Crystal & Space group & Functional & Remark & Electron effective mass m* [mₑ] \\
\hline
hexagonal TaLiTe₂ & No. 194 & optB88-vdW & - & 0.47 \\
tetragonal GeSi₄C₄Sn & No. 82 & vdW-DF2 & - & 0.34 \\
Pb2BiNbO6 & R3 & DFT (r2SCAN) & - & 0.87 \\
orthorhombic Ga₂CuAsSeS & No. 20 & r2SCAN+D3(BJ) & - & 0.08 \\
rhombohedral Pb₅S₂Se₂Te & No. 160 & DFT (r2SCAN) & doubtful & 0.16 \\
Sn4GeSe5 & I4 & DFT (r2SCAN) & - & 0.18 \\
Ba2Sr2P2O & I4/mmm & DFT (PBEsol) & - & 0.19 \\
orthorhombic CuCs₃FrBr₃ & No. 38 & DFT (r2SCAN) & - & 0.60 \\
rhombohedral YInSc₂N₄ & No. 166 & MS1 & - & 0.42 \\
orthorhombic B₃NP₂ & No. 44 & DFT (PBEsol) & - & 0.38 \\
triclinic GaAl₃S₆ & No. 1 & DFT (r2SCAN) & doubtful & 0.46 \\
orthorhombic Li₂GeSe₂Te & No. 44 & hybrid DFT (HSE06) & - & 0.31 \\
rhombohedral TiBi₂CaO₆ & No. 146 & DFT (r2SCAN) & doubtful & 1.70 \\
monoclinic Zn₂AgK₃Se₄ & No. 8 & DFT (r2SCAN) & - & 0.23 \\
orthorhombic Bi₂CsF₇ & No. 65 & SOGGA & doubtful & 0.58 \\
rhombohedral Al₂InSc₂N₅ & No. 166 & DFT (PBEsol) & - & 0.40 \\